## Nb2O5 in P-1
r²SCAN with spin–orbit coupling results
hole-band spin splitting: 0.00 meV
α (VB spin splitting): 0.00 eV Å
conduction-band spin splitting: 0.00 meV
spin-splitting strength α in the conduction band: 0.00 eV Å

## Li₂PbGeS₄ in I-42m
r²SCAN with spin–orbit coupling results
hole-band spin splitting: 0.00 meV
conduction-band spin splitting: 1400 meV

## SrMgTe₂ in R-3m
r²SCAN with spin–orbit coupling results
hole-band spin splitting: 0.00 meV
α (VB spin splitting): 0.00 eV Å
conduction-band spin splitting: 0.00 meV
spin-splitting strength α in the conduction band: 0.00 eV Å

## C₆H₁₁NO₄ in C2
r²SCAN with spin–orbit coupling results
hole-band spin splitting: 0.00 meV
conduction-band spin splitting: 0.00 meV

## ZnSeO₃ in Pbca
r²SCAN with spin–orbit coupling results
hole-band spin splitting: 0.00 meV
α (VB spin splitting): 0.00 eV Å
conduction-band spin splitting: 0.00 meV
spin-splitting strength α in the conduction band: 0.00 eV Å

## SrSiN₂ in P2₁/c
r²SCAN with spin–orbit coupling results
hole-band spin splitting: 0.00 meV
α (VB spin splitting): 0.00 eV Å
conduction-band spin splitting: 0.00 meV
spin-splitting strength α in the conduction band: 0.00 eV Å

## HgGaSeBr in P3m1
r²SCAN with spin–orbit coupling results
hole-band spin splitting: 22 meV
conduction-band spin splitting: 4 meV
spin-splitting strength α in the conduction band: 0.31 eV Å

## Ag2HgSiTe2Se2 in Fmm2
r²SCAN with spin–orbit coupling results
hole-band spin splitting: 26 meV
α (VB spin splitting): 0.49 eV Å
conduction-band spin splitting: 42 meV
spin-splitting strength α in the conduction band: 1.5 eV Å

## Ag₃CuSe₂ in I4₁32
r²SCAN with spin–orbit coupling results
hole-band spin splitting: 4 meV
conduction-band spin splitting: 0.00 meV

## CuP₄N₇ in Pmn2₁
r²SCAN with spin–orbit coupling results
hole-band spin splitting: 0.00 meV
conduction-band spin splitting: 4 meV

## Li4YSbO6 in C2
r²SCAN with spin–orbit coupling results
hole-band spin splitting: 0.00 meV
conduction-band spin splitting: 0.00 meV

## Ba₃CoScO₆ in R-3c
r²SCAN with spin–orbit coupling results
hole-band spin splitting: 0.00 meV
α (VB spin splitting): 0.00 eV Å
conduction-band spin splitting: 0.00 meV
spin-splitting strength α in the conduction band: 0.00 eV Å

## Bi₂GaTaO₇ in Imma
r²SCAN with spin–orbit coupling results
hole-band spin splitting: 0.00 meV
α (VB spin splitting): 0.00 eV Å
conduction-band spin splitting: 0.00 meV
spin-splitting strength α in the conduction band: 0.00 eV Å

## HfP₂S₆ in P4₂/m
r²SCAN with spin–orbit coupling results
hole-band spin splitting: 0.00 meV
α (VB spin splitting): 0.00 eV Å
conduction-band spin splitting: 0.00 meV
spin-splitting strength α in the conduction band: 0.00 eV Å

## SrCuScSe₃ in Pnma
r²SCAN with spin–orbit coupling results
hole-band spin splitting: 0.00 meV
α (VB spin splitting): 0.00 eV Å
conduction-band spin splitting: 0.00 meV
spin-splitting strength α in the conduction band: 0.00 eV Å

## SnGe₂O₆ in C2/c
r²SCAN with spin–orbit coupling results
hole-band spin splitting: 0.00 meV
α (VB spin splitting): 0.00 eV Å
conduction-band spin splitting: 0.00 meV
spin-splitting strength α in the conduction band: 0.00 eV Å